DFT results

| Formula | Symmetry | System | Theory | Remark | Result |
|---|---|---|---|---|---|
| 4H-SiC | - | substitutional vanadium impurity at the silicon site, charge-state-specific ground-state geometry | r²SCAN | not checked against measurements | acceptor level (0/1−) above E_v 1.75 eV; linear pressure coefficient of ε(0/-1) − E_VBM 14 meV/GPa; pressure dependence of the (0/-1) level depth below E_C, d(E_C − E_T)/dP -12 meV/GPa |
| zero-bias junction of w-Al₀.₆₇Sc₀.₃₃N(0001) with Ti-terminated TiN(111) on both sides | - | 8 cation planes thick, ordered alloy with zigzag chains of the rarer cation, rock-salt TiN strained to fit the film, abrupt single-domain model, polarized from bottom to top, with one N vacancy in the layer of cation plane 3 from the bottom, one per 55 Å², neutral cell | r2SCAN+rVV10 | not checked against measurements; the electrode is strained by up to 5.6% | d(vacancy–nearest Sc) after relaxation 2.12 angstrom; d(vacancy–nearest Al) after relaxation 1.93 angstrom |
| V₂N | P3̄1m, trigonal | silicon at an interstitial site | r²SCAN | - | Bader charge on Si -0.96 e; Si site moment, m(Si) 0 μB; relaxation volume 15.6 Å³; nearest Si–V separation 2.16 angstrom |
| ordered Ga₀.₅Al₀.₅Sb | P4̄m2, tetragonal | substitutional carbon impurity at the antimony site, chemically ordered alloy | HSE06 | not checked against measurements | highest thermodynamically stable charge state 0.00 e; minimum stable charge state -1 e |
| porous organosilica glass (SiCOH) with Me/Si = 2/3 (simulation cell: Si₂₇C₁₈O₄₅H₅₄) | - | reaction Si-O + CH3OH → Si-OCH3 + H-O of one molecule with one Si-O bond, at one 1.63 Å bond picked for a low product, with the attacked Si bonded to 3 O and 1 C, and the leaving O to 2 Si at an angle of 138° to the bond, with the molecule beside it, before it reacts | r2SCAN+rVV10 | the glass is a bond-switching model | internuclear distance r between the attacked silicon and the leaving oxygen 1.64 angstrom; Si–O_mol distance at the attacked Si 5.33 angstrom; r(O_mol···H_transferred) 0.97 angstrom; interatomic distance between the departing O and the migrating H 4.97 angstrom |
| TS2 for cleavage of the Si–O bond of the SiO₂ model cluster Si(OSiH₃)F₂-OSiH₃ by H₃PO₄ in water | - | 1 further explicit water, etchant at 1 mol/L, associative path; at this point: Si-O breaks and H transfer | B3LYP-D4/C-PCM | - | distance between the central Si and the leaving O 1.850 angstrom; imaginary frequency magnitude 714 1/cm |
| monoclinic ZrO₂ | P2₁/c, monoclinic | substitutional niobium impurity at the zirconium site, charge 0, spin 1/2, about C1 symmetry, nucleus: Zr with 7 O at 2.05 to 2.28 Å, 3.43 Å from the atom with the most spin | r2SCAN on HSE06 geometries | hardly checked against measurements for such a metal; the isotropic part is numerically unsure by about 3 MHz; the isotropic part lacks core polarization; in a test radical the isotropic part was over 25% off the all-electron value | a_iso(⁹¹Zr) -10.8 MHz |
| amorphous InGaZnO_x (In/Ga/Zn molar ratio 5/1/3) | - | O atom (bonded to 2 In and 1 Ga; 2.54 Å from the defect) at interstitial H (charge +1; as a hydroxyl; nearest metals Ga at 2.5 Å, In at 2.6 Å, In at 2.6 Å, In at 2.9 Å and In at 3.1 Å) | HSE06 on r2SCAN geometries | such values missed their lab check; a learned potential made the glass | nuclear quadrupole coupling constant C_Q of ¹⁷O 5.14 MHz |
| α-quartz SiO2(10-10) with 7.6 vicinal silanols per nm², after replacing 7.6 OH per nm² by F | - | 1.31 nm² cell | r2SCAN+rVV10 | - | vacuum-level shift ΔE_vac from the unmodified surface, with the slab-interior potential as reference 0.89 eV |
| monoclinic HfO2 | P21/c | Nb on Hf's site next to interstitial H, net spin 0 μB at charge 0 and 1 μB at charge -1 | HISS | such values missed their lab check | vertical emission energy for radiative electron capture at charge state 0 0.86 eV; Franck-Condon photoionization energy for electron release from charge -1 2.83 eV |
| pristine amorphous InGaZnO₄ | - | etch step *GaF + HF(g) → *GaF-F + H (on 1 O), where F is shared with In (HF splitting its H-F bond; once the site has reacted with 1 HF), at a site with one Ga that starts bonded to O at 1.87, O at 1.89, O at 1.90, O at 1.94 and F at 2.20 Å, 1.16 nm² cell | r2SCAN+rVV10 | one patch of a glass that a learned potential made; the reference surface relaxed to a lower form | zero-point energy correction to the adsorption energy prior to reaction 0.1 eV |
| solid InF₃ | R-3c | etch reaction InF3(s) + 3 Hdmae(g) → In(dmae)3(g) + 3 HF(g) (dmae = 2-dimethylaminoethoxide) | r2SCAN+rVV10 | - | energy of the overall reaction per atom removed 2.72 eV |
| atomic H coadsorbed with 4.9 preadsorbed C₂H₅ per nm² on Ru(0001) | - | A = 1.02 nm² | rev-vdW-DF2 | the layer has a lower arrangement that the search missed; the search may have missed a lower arrangement of the layer | d_min(H–Ru), adsorbate H to surface Ru 1.88 angstrom |
| H-covered AlN(0001)-2×2 with N adatoms | - | neutral Sb atom on N's site, simulation cell of area 1.00 nm² | rev-vdW-DF2//r2SCAN+rVV10 | r2SCAN+rVV10 missed its lab check; includes a rearrangement of the surface | segregation energy from the sixth atomic layer to an adatom's place (negative if favourable) -7.45 eV; segregation energy from the sixth atomic layer to the second atomic layer (negative if favourable) -7.36 eV; segregation energy from the sixth atomic layer to the fourth atomic layer (negative if favourable) -0.70 eV |
| Hf₀.₇₅Zr₀.₂₅O₂:Mg (Pca2₁, 3.12% cation-site substitution, 1.56% of O sites vacant for charge balance) | - | zero stress, one Hf₂₃Zr₈MgO₆₃ special quasirandom structure (SQS) | LDA | - | direction-averaged clamped-strain static permittivity 21.8; static relative permittivity ε_r along the long axis a at constant strain 19.3; κ along b (static, fixed strain) 23.5; static dielectric constant along the polar c axis at fixed strain 22.6 |
| ZrN | Fm-3m | K on Zr's site, rich limits set by the pure elements or spontaneous vacancies, ignoring other compounds | r²SCAN | not checked against measurements | dissolution energy of K from bulk K (Zr-rich) 3.82 eV; dissolution energy of K from bulk K (N-rich) 1.60 eV |